Calculated properties

When the point defect C_N (q = 0) (site 2 of 3) in trigonal V2Ti4C3N3 (space group No. 156) (calculated in a cell of 48 atoms) is calculated with PBEsol+DMFT, the maximum instantaneous local moment of a d shell is 1.764 μB. When Ta3NbCo12 (space group P-6m2) is calculated with PBEsol+DMFT (remark: doubtful: the result may have an error that comes from the set-up or the analysis), the maximum instantaneous local moment of a d shell is 1.733 μB. When the (11-20) surface of rhombohedral perovskite NiLaO3 (film thickness 5.4 Å) is calculated with PBEsol+DMFT, the maximum instantaneous local moment of a d shell is 1.376 μB. When tetragonal Cu2LuO4 (space group No. 88) is calculated with PBEsol+DMFT, the maximum instantaneous local moment of a d shell is 0.862 μB. When tetragonal Cu2LaO4 (space group No. 88) is calculated with PBEsol+DMFT, the maximum instantaneous local moment of a d shell is 0.864 μB. We ran PBEsol+DMFT on the (100) surface of tetragonal CuPdAsO (space group No. 129) (film thickness 7.8 Å) and found that its maximum instantaneous local moment of a d shell is 0.876 μB.